Relaxed structures from a DFT study of MoO2Cl2 adsorbed on AlN(0001), with three F for every four top Al atoms

They can include metastable forms and reference structures, such as a clean host or a free molecule. Learned potentials proposed many of the starting structures, and made any amorphous part.

A slab (Al48F9H9N48), relaxed in r2SCAN+rVV10 with the first 57 atoms held:
114
Lattice="10.7517 0 0 -5.3759 9.3113 0 0 0 28" pbc="T T F"
H 1.787 0.009 5
H -0.885 1.552 5
H 1.787 3.095 5
H 7.163 3.113 5
H 4.49 4.655 5
H 1.787 6.216 5
H 7.163 6.198 5
H -0.885 7.759 5
H 1.787 9.302 5
N 7.169 0.002 6.022
N 4.48 1.552 6.022
N 9.854 1.552 6.023
N 1.793 3.105 6.023
N 7.169 3.102 6.022
N -0.896 4.656 6.022
N 4.478 4.656 6.023
N -3.583 6.209 6.022
N 1.793 6.206 6.023
N -0.898 7.759 6.023
N 4.48 7.759 6.022
N -3.583 9.309 6.023
Al 3.621 0.064 6.586
Al 0.896 1.552 6.617
Al 6.199 1.552 6.586
Al 3.621 3.04 6.586
Al -1.755 3.167 6.586
Al 0.823 4.655 6.586
Al 6.272 4.656 6.617
Al -1.755 6.144 6.586
Al 3.621 6.271 6.586
Al 0.896 7.759 6.617
Al 6.199 7.759 6.586
Al 3.621 9.248 6.586
N 3.584 0 8.481
N 8.96 0 8.481
N 0.896 1.552 8.481
N 6.272 1.552 8.481
N -1.792 3.104 8.481
N 3.584 3.104 8.481
N 0.896 4.656 8.481
N 6.272 4.656 8.481
N -1.792 6.207 8.481
N 3.584 6.207 8.481
N -4.48 7.759 8.481
N 0.896 7.759 8.481
Al 1.792 0 9.069
Al 7.168 0 9.069
Al -0.896 1.552 9.069
Al 4.48 1.552 9.069
Al 1.792 3.104 9.069
Al 7.168 3.104 9.069
Al -0.896 4.656 9.069
Al 4.48 4.656 9.069
Al -3.584 6.207 9.069
Al 1.792 6.207 9.069
Al -0.896 7.759 9.069
Al 4.48 7.759 9.069
N 1.784 0.004 10.924
N 4.481 1.558 10.917
N -0.876 4.632 10.94
N -0.883 7.742 10.912
N 9.838 1.532 10.962
N 1.802 3.093 10.976
N 7.168 3.136 10.954
N 4.499 4.66 10.973
N -3.591 6.224 10.957
N 1.794 6.202 10.962
N 4.467 7.772 10.976
N 1.773 9.308 10.963
Al 0.878 1.53 11.55
Al 6.26 1.58 11.542
Al -1.776 6.19 11.504
Al -1.782 9.303 11.476
Al 3.62 3.094 11.572
Al 8.959 3.097 11.581
Al 0.903 4.652 11.578
Al 6.287 4.684 11.625
Al 3.589 6.208 11.601
Al 0.882 7.745 11.575
Al -4.488 7.788 11.579
Al 3.546 9.308 11.627
N -1.74 6.159 13.343
N -1.763 9.269 13.29
N 0.877 1.521 13.428
N 6.224 1.632 13.39
N 3.633 3.066 13.475
N 8.963 3.091 13.454
N 0.929 4.611 13.5
N 3.589 6.205 13.479
N 0.835 7.721 13.463
N -4.473 7.848 13.475
N 6.327 4.757 13.557
N 3.461 9.31 13.564
Al 1.832 3.035 13.856
Al 6.956 0.037 14.019
Al -3.47 6.356 13.995
Al -0.992 7.744 14.004
Al 1.918 0.064 14.061
Al 4.449 1.421 14.113
Al 9.829 1.545 14.109
Al 7.174 3.12 14.085
Al -0.897 4.633 14.059
Al 4.497 4.666 14.127
Al 1.799 6.208 14.106
Al 4.465 7.768 14.123
F -2.482 7.608 15.232
F 5.435 0.187 15.263
F 2.786 1.198 15.281
F -0.632 1.581 15.741
F 7.119 2.825 15.719
F -1.062 4.879 15.693
F 4.377 4.457 15.766
F 1.711 6.378 15.751
F 4.703 7.702 15.763
